Formula  Space group  Theory  Re(ε) at 633 nm  ε2 at 633 nm
Y4CoAg3  P4/mmm  r2SCAN meta-GGA  -1.3  8.1
Ca4MgZnGa2  R-3m  r2SCAN meta-GGA  -3.6  13
ScHf3N4  Pm-3m  r2SCAN meta-GGA  -12  1.2
Hf2TaBi  P4/mmm  r2SCAN meta-GGA  3.7  22